HfZrN2 [P-6m2, no. 187]
functional: WC
DOS near E_F (about ±0.4 eV): 0.266 states/eV per atom

PtNi3Si4 [Pmc21, no. 26], -1% uniaxial strain along [100]
functional: DFT-PBE
DOS near E_F (about ±0.4 eV): 0.282 states/eV per atom
stress along the uniaxial loading direction (positive for tension): -1.347 GPa

W3Mo3Co7 [R3m, no. 160], on the lattice of Nb3Mo3Co7
functional: BLYP
DOS near E_F (about ±0.4 eV): 1.134 states/eV per atom
spin polarization around the Fermi energy: -4.35 %
largest atomic spin magnetic moment: 0.834 Bohr magnetons

Ba3Mg2Hf3Bi10 [Amm2, no. 38]
functional: AM05
DOS near E_F (about ±0.4 eV): 0.617 states/eV per atom

La3FeAl2O9 [P4/mmm, no. 123], -1% biaxial strain in the (110) plane
functional: DFT-PBEsol
DOS near E_F (about ±0.4 eV): 0.186 states/eV per atom
spin polarization around the Fermi energy: -62.24 %
strain energy: 3.200 meV/atom
mean biaxial stress (tension positive): -4.407 GPa

CoNiSi4 [C2/m], -2.4% uniaxial strain along [100]
functional: DFT-PBEsol
DOS near E_F (about ±0.4 eV): 0.180 states/eV per atom
strain energy: 6.071 meV/atom
stress along the uniaxial loading direction (positive for tension): -6.358 GPa

Ta3Nb2VN6 [Pm, no. 6], -1% biaxial strain in the (100) plane
functional: DFT-PBE
DOS near E_F (about ±0.4 eV): 0.118 states/eV per atom
strain energy: 4.782 meV/atom
mean biaxial stress (tension positive): -7.111 GPa

CoWP [Pnma, no. 62], +0.5% uniaxial strain along [010]
functional: AM05
DOS near E_F (about ±0.4 eV): 0.604 states/eV per atom